First-principles data

Task: estimate the r2SCAN result for Sr2CaNi3Si6 (C2/m).
Answer: frequency of the lowest Γ-point optical mode (negative values denote imaginary frequencies) 96.96 cm⁻¹

Task: estimate the DD-RSH-CAM result for Al3 As2 Ga2 P3 (Imm2, No. 44).
Answer: calculated E_gap 2.29 eV

Q: What does PET-OMat-S (machine-learned potential) give for Cu1 Ir1 Zn4 (I4/mmm, No. 139)?
A: The frequency of the lowest Γ-point optical mode (negative values denote imaginary frequencies) is 57.05 cm⁻¹.

Q: What does HSE06 give for RbIn2 (Imma)?
A: The frequency of the lowest Γ-point optical mode (negative values denote imaginary frequencies) is 47.45 cm⁻¹.

Q: What does LDA give for Nb5Au (P4/mmm)?
A: The calculated E_gap is 0.00 eV.

Q: What does rVV10 give for S3 Se1 V1 W1 (P3m1, No. 156) (under biaxial strain of +1.5% in the (0001) plane, other dimensions fixed) (remark: without LO-TO splitting)?
A: The highest Γ-point phonon frequency is 387 cm⁻¹.

Q: What does LAK give for Al2 Cu1 Li1 Se4 (I-4, No. 82) (remark: doubtful: it includes the strain energy of another functional's geometry)?
A: The formation enthalpy is -0.99 eV/atom.

Task: estimate the rVV10 result for Al1 Ga7 Te8 (P3m1, No. 156).
Answer: frequency of the lowest Γ-point optical mode (negative values denote imaginary frequencies) 11.69 cm⁻¹

Task: estimate the HSE06 result for P1 Pd2 (Fm-3m, No. 225).
Answer: volume per atom 15.2 Å³/atom

Task: estimate the r²SCAN+SOC result for Ba2 Cu1 Si1 (R3m, No. 160).
Answer: average DOS within approximately ±0.2 eV of the Fermi level 0.623 states/eV per atom and mean magnitude of the group velocity on the Fermi surface 3.236 10⁵ m/s

Q: What does PET-OMat-S (machine-learned potential) give for Cu1 In1 Se3 Zr1 (P2_1/m, No. 11)?
A: The bulk modulus B is 32 GPa.

Task: estimate the optB88-vdW result for Al1 In2 (I4/mcm, No. 140) (remark: doubtful: it includes the strain energy of another functional's geometry).
Answer: formation enthalpy 0.07 eV/atom

Task: estimate the HISS result for Lu1 Sn1 Ti1 (P4/nmm, No. 129).
Answer: volume per atom 22.9 Å³/atom

Q: What does rVV10 give for Br2 S2 Zr1 (C2/m, No. 12) (under biaxial strain of -1% in the (001) plane) (remark: without LO-TO splitting)?
A: The highest Γ-point phonon frequency is 517 cm⁻¹.

Q: What does PBEsol give for Be3 S5 Zn2 (R3m, No. 160)?
A: The formation enthalpy is -0.95 eV/atom.

Task: estimate the HSE06 result for Al2 Si1 Te1 (I-42d, No. 122) (remark: doubtful: it includes the strain energy of another functional's geometry).
Answer: formation enthalpy -0.22 eV/atom